First-principles data

Task: estimate the DFT (PBE) result for Ni$_{2}$PdCoGe$_{4}$ (space group Pm, no. 6) (remark: doubtful: it includes the strain energy of another functional's geometry).
Answer: formation energy -0.28 eV per atom

Task: estimate the PBE0@PBE result for ordered Mg$_{0.25}$Cd$_{0.25}$Zn$_{0.5}$O (space group P3m1, no. 156) ((0001) plane strained biaxially by +2.25%, remaining dimensions unchanged).
Answer: computed band gap 2.19 eV

Task: estimate the DFT (PBEsol) result for Al$_{2}$Os$_{6}$C (space group P4/mmm, no. 123).
Answer: density 16.59 g/cm³, mean distance to the nearest neighbour 2.311 Å, lattice constant a 4.012 Å, lattice constant c 7.511 Å and mean distance from the Os site to its first shell of neighbours 2.589 Å

Task: estimate the GW (G0W0@PBE) result for ordered MoS$_{0.5}$SeTe$_{0.5}$ (space group P3m1, no. 156) ((0001) plane strained biaxially by -0.8%).
Answer: computed smallest direct gap 1.271 eV

Task: estimate the DFT (PBEsol) result for CdZnSnO4 (space group Imma).
Answer: density 6.669 g/cm³, mean distance to the nearest neighbour 2.055 Å, lattice constant a 6.172 Å, lattice constant b 6.414 Å, lattice constant c 9.070 Å and mean distance from the Sn site to its 6 nearest neighbours 2.113 Å

Q: What does DFT (PBEsol) give for In$_{6}$LaLi (space group P4/mmm, no. 123) (uniaxial strain ε = +1% along [110]) (remark: doubtful: the k-mesh, or the interpolation on it, may be too coarse)?
A: The lattice constant a is 4.660 Å, the lattice constant c is 8.942 Å, the density is 7.140 g/cm³, the mean distance to the nearest neighbour is 3.154 Å, the shortest distance from La to its first shell of neighbours is 3.270 Å and the mean transverse strain is -0.394 %.

Q: What does rev-vdW-DF2 give for rock-salt lead selenide (space group Fm-3m, no. 225) (uniaxial strain ε = +2% along [110])?
A: The density is 8.039 g/cm³, the mean distance to the nearest neighbour is 3.082 Å, the shortest distance from Pb to its first shell of neighbours is 3.082 Å, the longest distance from Pb to its first shell of neighbours is 3.097 Å and the mean transverse strain is -0.636 %.
In experiments on unstrained PbSe (rock salt, Fm-3m), the density is 8.3 g/cm³ (300 K).

Q: What does r2SCAN meta-GGA give for Co$_{2}$La$_{2}$SrO$_{7}$ (space group Cm, no. 8)?
A: The magnetic moment is 0.36 μB per atom.